Computed values

Calculations on Hf3InN4 [Pm-3m] with DFT-r2SCAN yield a volume of 12 Å³ per atom.